Al₄InAg₃La₂ [P-4m2]
functional: N12
DOS within ~0.4 eV of E_F: 0.505 states/eV per atom

ordered Hf₀.₅Zr₁.₅CS [P3m1], substitutional Se on the S site (next to 3 Hf and 3 Zr), 1 out of 8
functional: r2SCAN
DOS within ~0.4 eV of E_F: 0.220 states/eV per atom

Zr5Fe2Pd [I4/mcm], Mo substituting for Fe, 1 in 8
functional: PBEsol
DOS within ~0.4 eV of E_F: 1.011 states/eV per atom

Ti₃Ge [I4/mmm], substitutional Ga on the Ge site, 1 out of 9
functional: HSE06
DOS within ~0.4 eV of E_F: 0.646 states/eV per atom

CuCaO₂ [Cmcm]
functional: HSE06
remark: doubtful: the k-points may have missed a band edge, or a crossing of bands
DOS within ~0.4 eV of E_F: 0.114 states/eV per atom

Zn₂IrRuMg₂ [Pm]
functional: PBEsol
DOS within ~0.4 eV of E_F: 0.569 states/eV per atom
spin polarisation near the Fermi level: -8.84 %
largest local magnetic moment (spin contribution): 0.400 μB

Ni₂PtB [Cmcm], neutral Ni monovacancy, periodic cell with 24 atoms
functional: HSE06
DOS within ~0.4 eV of E_F: 0.357 states/eV per atom

V2SnO6 [P-31m], neutral Sn interstitial, 27-atom cell
functional: PBEsol
DOS within ~0.4 eV of E_F: 0.416 states/eV per atom
spin polarisation near the Fermi level: 12.60 %
cell spin magnetic moment: 2.105 μB
largest local magnetic moment (spin contribution): 0.281 μB

Al₂AuAg [P-1]
functional: AM05
DOS within ~0.4 eV of E_F: 0.222 states/eV per atom

MoNi9Ga2 [P4/mmm], neutral Mo-on-Ga antisite, 48-atom cell
functional: r2SCAN+rVV10
DOS within ~0.4 eV of E_F: 0.702 states/eV per atom

Pt₃Co [Pm-3m], substitutional Ti on the Co site, 1 out of 8
functional: HSE12
DOS within ~0.4 eV of E_F: 0.440 states/eV per atom
spin polarisation near the Fermi level: -2.74 %
cell spin magnetic moment: 26.72 μB
largest local magnetic moment (spin contribution): 2.598 μB

Cu₄Rh₂La [I4/mmm], neutral Rh on the Cu site, periodic cell with 28 atoms
functional: r2SCAN
DOS within ~0.4 eV of E_F: 0.749 states/eV per atom

fct PtCo, substitutional Mn on the Co site, with 12.5% manganese
functional: r2SCAN
DOS within ~0.4 eV of E_F: 0.749 states/eV per atom
spin polarisation near the Fermi level: -56.52 %
cell spin magnetic moment: 21.19 μB
largest local magnetic moment (spin contribution): 3.834 μB

Al₈SiCN₄S₂ [Amm2]
functional: r2SCAN+D3(BJ)
DOS within ~0.4 eV of E_F: 0.102 states/eV per atom

IrO2 [Pa-3]
functional: PBEsol
DOS within ~0.4 eV of E_F: 0.613 states/eV per atom

Zn₄Pd₂Y [P4₂/mnm], neutral Pd monovacancy, periodic cell with 28 atoms
functional: SOGGA
DOS within ~0.4 eV of E_F: 0.397 states/eV per atom

AlAu [P-6m2], substitutional In on the Al site, with 8.33% indium
functional: HSE06
DOS within ~0.4 eV of E_F: 0.225 states/eV per atom

ZnFeLa₂C [P4/mmm], substitutional Cd on the Zn site, 1 out of 6
functional: r2SCAN
remark: doubtful: the cells may be in different spin or electronic states, so their differences needn't come from the stated change
DOS within ~0.4 eV of E_F: 0.695 states/eV per atom

Sc2InAlC [P4/mmm]
functional: HSE06
DOS within ~0.4 eV of E_F: 0.159 states/eV per atom

AlLa₂SrO [P4/mmm], neutral O monovacancy, periodic cell with 30 atoms
functional: PBEsol
DOS within ~0.4 eV of E_F: 0.712 states/eV per atom

PtRh₄Ru₅ [Pm], neutral O interstitial, periodic cell with 40 atoms
functional: HSE06
DOS within ~0.4 eV of E_F: 0.882 states/eV per atom

Co₇Ti₄Ge₆ [Im-3m], substitutional W on the Ti site, 1 out of 8
functional: PBEsol
DOS within ~0.4 eV of E_F: 0.829 states/eV per atom
spin polarisation near the Fermi level: 3.22 %
cell spin magnetic moment: 1.692 μB
largest local magnetic moment (spin contribution): 0.356 μB

Ni₂Co₂Pt₃FePd₂ [I4mm]
functional: r2SCAN
DOS within ~0.4 eV of E_F: 0.960 states/eV per atom
spin polarisation near the Fermi level: -56.41 %
largest local magnetic moment (spin contribution): 3.171 μB

In₅Ni [I4/mcm], neutral Ni monovacancy, periodic cell with 24 atoms
functional: HSE06
DOS within ~0.4 eV of E_F: 0.320 states/eV per atom